Calculated properties

[r²SCAN+U] Co3 Mg4 O32 P8 Sn1 Sr4 [P1, triclinic]: volume = 12.1 Å³ per atom